Simulation summary

RbZn₂N₂O₂F₇ (C2/m) by HSE06+D3 -> volume 12.8 Å³ per atom
La₂Gd₂Cu₂MnO₁₀ (P2₁/c) by r2SCAN+U (remark: the magnetic order is undecided) -> largest atomic moment 6.83 μB, magnetisation 0.00 T, lead of parallel spins over the best other order -49.7 meV per magnetic atom